DFT results

Formula, Space group, Method, Remark, Result
Ho₃NdS₆, P2₁/m, r²SCAN, -, rms displacement along one axis at 298 K (Nd) 0.081 Å; rms displacement along one axis at 298 K (Ho) 0.084 Å; rms displacement along one axis at 298 K (S) 0.086 Å
InScY₂S₆, R3, r²SCAN, signs depend on the cell's orientation, second-harmonic coefficient (d22) 9.67 pm/V; second-harmonic coefficient (d33) -7.75 pm/V; second-harmonic coefficient (d31) 3.81 pm/V; second-harmonic coefficient (d11) 0.35 pm/V